First-principles data

| Compound | Symmetry | System | Theory | Remark | Result | experimental value |
|---|---|---|---|---|---|---|
| C13H10N4O5 | C2 | at 1 GPa | r2SCAN+D3(BJ) | doubtful | conduction-band effective mass 3.20 m_e | - |
| UNi5Si3 | P4/mmm | - | HSE03 | - | magnetic moment 0.39 μ_B/atom | - |
| Cd8SeTe7 | Pmm2 | on the lattice of Hg8SeTe7 | HISS | - | calculated smallest direct gap 1.779 eV | - |
| Cu7Ag | Fm-3m | - | hybrid DFT (HSE06) | - | lowest ω_opt(Γ) (< 0 if imaginary) 86.02 cm^-1 | - |
| CaBAsO5 | P3121 | - | hybrid DFT (HSE06) | - | calculated smallest direct gap 5.173 eV | - |
| Hf4MnRh3 | P4/mmm | +2.4% uniaxial strain along [110], other dimensions held | DFT (r2SCAN) | - | DOS within ~0.2 eV of E_F 0.551 states/eV per atom; stress along the uniaxial loading direction (positive for tension) 6.093 GPa | - |
| Ga2Al2As3Sb | P3m1 | - | HISS | - | elastic constant C13 31.89 GPa; elastic constant C33 162.6 GPa; elastic constant C44 37.38 GPa; ν_H 0.244; Vickers hardness H_V from an empirical formula 6.892 GPa; aggregate compressional wave velocity V_P 5.366 km/s | - |
| L10 FeNi | - | at 8 GPa | DFT (PBEsol) | - | DOS within ~0.2 eV of E_F 0.634 states/eV per atom; average electron speed at the Fermi level 4.452 10⁵ m/s; spin polarization P close to the Fermi level -18.62 %; highest spin moment of any atom 2.426 μ_B | Fe0.5Ni0.5 (alloy, Fm-3m) at ambient pressure: ordered moment = 2.54 μB (single crystal, for Fe, 300 K, disordered, neutron scattering) |
| MoPt3 | P63/mmc | - | vdW-DF | - | formation energy from the elements -0.22 eV per atom | - |
| MgAg2GeTe4 | P1 | - | PET-OMAD-S (machine-learned potential) | - | transverse acoustic velocity v_T in polycrystalline form 1.590 km/s; Θ_D (elastic) 169.1 K | - |
| HCl3 | P21/m | - | r2SCAN+D3(BJ) | - | median energy of optical excitations 11.14 eV | - |
| Mn2Ir2Co2GaSi | P-4m2 | -0.75% biaxial strain in the (001) plane | DFT (PBEsol) | - | out-of-plane strain normal to (001) 1.118 % | - |
| TiTa2RhAl8 | Pmm2 | - | DFT (r2SCAN) | - | crystal density 6.549 g/cc; mean nearest-neighbor separation 2.667 Å; cell parameter a 3.921 Å; cell length b 3.953 Å; cell parameter along the c axis 11.92 Å; average distance from the Rh site to its 12 nearest neighbors 2.768 Å | - |
| CaGe4O9 | C2 | +0.5% biaxial strain in the (010) plane | hybrid DFT (HSE06) | - | calculated bandgap 5.10 eV | - |
| Mn2CrTe6 | C2/m | on the lattice of V2CrTe6 | r2SCAN+rVV10 | - | magnetic moment 0.96 μ_B/atom | - |
| Ir2Ni | P-3m1 | +1.5% biaxial strain in the (11-20) plane | hybrid DFT (HSE06) | - | DOS within ~0.2 eV of E_F 0.735 states/eV per atom; average electron speed at the Fermi level 6.115 10⁵ m/s; elastic strain energy 12.44 meV per atom; mean biaxial stress (tension positive) 9.831 GPa | - |
| Hf3WCo2Ge3 | Amm2 | - | DFT (PBEsol) | - | Θ_D (elastic) 366.4 K | - |
| MnAl | Pm-3m | - | DFT (LDA) | - | magnetic moment 0.88 μ_B/atom | - |
| Na2H16SO12 | P-1 | - | TASK | - | calculated smallest direct gap 8.322 eV | - |
| Ni11Si5 | Pm-3m | - | hybrid DFT (HSE06) | - | calculated bandgap 0.00 eV | - |
| LiAg2 | Fd-3m | - | DFT (PBEsol) | - | mean atomic volume 18.7 Å3/atom | - |
| C29H23OP | Cc | at 2 GPa | DD-r2SCANH | - | calculated smallest direct gap 5.665 eV | - |
| C30H32N2O2 | P-1 | - | HSE06+D3(BJ) | doubtful: the cell isn't fully relaxed; without LO-TO splitting | highest-frequency Γ mode without LO–TO splitting 3239 cm^-1 | - |
| Ni4AgGa | Cmmm | - | r2SCAN+rVV10 | - | DOS within ~0.2 eV of E_F 1.177 states/eV per atom | - |
| Cr3Pd | Pm-3n | on the lattice of V3Pd | DFT (LDA) | doubtful | DOS within ~0.2 eV of E_F 1.603 states/eV per atom | - |
| Pt3Co5Pd2 | P3m1 | on the lattice of Fe3Co5Pd2 | DFT (PBEsol) | - | DOS within ~0.2 eV of E_F 0.910 states/eV per atom; spin polarization P close to the Fermi level -56.97 %; highest spin moment of any atom 1.911 μ_B | - |
| Rh2CuGe | Fm-3m | - | vdW-DF3-opt2 | - | formation energy from the elements -0.36 eV per atom | - |
| ScB3N4 | Amm2 | Ima2 order | OFR2 | - | median energy of optical excitations 5.482 eV | - |
| CH3SiNO | Pnma | on the lattice of CH3GeNO | rVV10 | - | conduction-band effective mass 1.01 m_e | - |
| CoAs2O6 | P-31m | - | RPA@r2SCAN | - | formation energy from the elements -1.44 eV per atom | - |
| CdPd2Zn | Fm-3m | - | rMS-RPBEl | - | formation energy from the elements -0.42 eV per atom | - |
| Ag8Al3Ga3 | Pm | Pm order with 42% unlike pairs | rMS-RPBEl | doubtful: it includes the strain energy of another functional's geometry | total energy with respect to the Pm configuration with 67% unlike-atom pairs 0.871 meV per atom | - |